Computed values

We ran HSE06 hybrid DFT on the Ge-Zn pair (Ge_Si–Zn_Si) in diamond cubic elemental silicon [Fd-3m] (charge -1, spin 1/2, about Cs symmetry, nucleus: Si with 4 Si at 2.36 Å, 5.91 Å from the atom with the most spin, mean of 2 alike) (remark: sensitive to the k-mesh; the isotropic part lacks core polarization) and found that its smallest-magnitude principal value of the ²⁹Si hyperfine tensor is -4.82 MHz, its ²⁹Si A-tensor principal component of second-largest magnitude is -5.16 MHz and its ²⁹Si principal hyperfine coupling constant of largest magnitude is -10.7 MHz. We ran HSE06 hybrid DFT on an As substitutional on N (As_N) in beta-trisilicon tetranitride [P6_3/m] (charge -1, spin 1/2, on the N site with 3 Si at a mean 1.74 Å, about C1 symmetry, nucleus: Si with 3 N at 1.75 to 1.77 Å, 1 As at 2.25 Å and 1 Si at 2.44 Å, with the most spin) (remark: this charge is never the stable one; the isotropic part lacks core polarization) and found that its smallest-magnitude principal value of the ²⁹Si hyperfine tensor is -264 MHz, its ²⁹Si A-tensor principal component of second-largest magnitude is -265 MHz and its ²⁹Si principal hyperfine coupling constant of largest magnitude is -369 MHz. We ran HSE06 hybrid DFT on the P-vacancy pair (P_C–V_C) in 4H-carborundum (4H polytype, charge 0, spin 1/2, on the hexagonal site of C and the quasi-cubic site of C, about Cs symmetry, nucleus: Si with 3 C at 1.90 to 1.92 Å, with the most spin, mean of 2 alike) (remark: this charge is never the stable one; the isotropic part lacks core polarization) and found that its smallest-magnitude principal value of the ²⁹Si hyperfine tensor is -238 MHz, its ²⁹Si A-tensor principal component of second-largest magnitude is -243 MHz and its ²⁹Si principal hyperfine coupling constant of largest magnitude is -326 MHz.